We ran PBEsol on HSE06 geometries on Zn incorporated on the Si sublattice in 4H-SiC (4H polytype, charge 0, spin 1, on the hexagonal site of Si, about Cs symmetry, nucleus: C with 3 Si at 1.84 to 1.87 Å and 1 Zn at 2.08 Å, 3.36 Å from the atom with the most spin, mean of 2 alike) and found that its isotropic ¹³C hyperfine coupling a is 11.8 MHz, its axial ¹³C hyperfine coupling b (A∥ = a + 2b) is 12.4 MHz and its net spin on the atom (in its Voronoi cell) is 0.288 electrons.